| compound | symmetry | system | functional | remark | result |
|---|---|---|---|---|---|
| Ge_i in amorphous Ta39Al14N47 | - | inserted into the largest voids, then relaxed, average over sites | DFT-r2SCAN | a learned potential made the glass | Ge Bader charge at the local minimum -0.37 e; Bader volume of Ge at its equilibrium site 17.7 Å^3; magnetic moment of Ge at rest 0 Bohr magnetons; relaxed NN distance around Ge 2.22 Å |
| one Ge interstitial in phosphorus-doped silica glass with one P per eight Si | - | charge state q = 0, arithmetic mean over cells | DFT-r2SCAN | the glass is a bond-switching model | Bader charge of Ge at the start of migration 1.41 e; initial-state total magnetic moment for migration 0.0 Bohr magnetons; distance from Ge to its nearest atom at the start of migration 1.82 Å; strain energy of the amorphous host at the initial state of the hop 6.73 eV |
| diamond-cubic Ge | #227 | nearest-neighbor F_{i}–V_{Ge} pair, at the measured lattice, charge -3, atom: Ge with 4 Ge at 2.47 to 3.07 Å and 1 F at 2.67 Å, 2.0 Å from the defect | DFT-r2SCAN | - | ground-state q_Bader(Ge) 0.15 e; change in Ge Bader charge relative to the perfect crystal 0.15 e |